| Formula | Symmetry | Theory | Result |
|---|---|---|---|
| monoclinic VCdI4 | C2/m | optB88-vdW | average volume per atom 34.5 Å^3/atom |
| orthorhombic Mg5SeS2Te2 | Imm2 | PBEsol+D3(BJ) | average electron effective mass 0.20 m₀ |